First-principles data

Crystal & Theory & Remark & Schottky barrier height for electrons [eV] & Schottky barrier height for holes [eV] \\
\hline
TaS$_2$(0001) on top of SrCO$_3$(100) & r2SCAN+rVV10 with HSE06 band edges & this method failed a lab check: a barrier's change between two metals on one substrate & 5.09 & 1.32 \\
P4/mmm TiAl(101) on I4/mcm KInTe2(100) & r2SCAN+rVV10 with HSE06 band edges & this method failed a lab check: a barrier's change between two metals on one substrate & -0.0526 & 1.66 \\
Nb$_3$Ge contact to Si(110) & r2SCAN with HSE06 band edges & - & 0.473 & 0.646 \\
monolayer α-In$_2$Se$_3$ (tetrahedral In down) contacted by Au(110) & r2SCAN+rVV10 with HSE06 band edges & this method failed a lab check: a barrier's change between two contacts, against spectra & 0.317 & 1.22 \\
Bi on Ge(111) & r2SCAN with HSE06 band edges & - & 0.628 & 0.0250 \\
monolayer MoSSe (S side down) contacted by Ca$_2$N & r2SCAN+rVV10 with HSE06 band edges & this method failed a lab check: a barrier's change between two contacts, against spectra & 0.428 & 1.52 \\
Pt on SiGe(110) & r2SCAN with HSE06 band edges & - & 0.934 & 0.100 \\
P63/mmc Mg(0001) on Fm-3m GeTe(100), fit 2 & r2SCAN+rVV10 with HSE06 band edges & this method failed a lab check: a barrier's change between two metals on one substrate & 0.295 & -0.0139 \\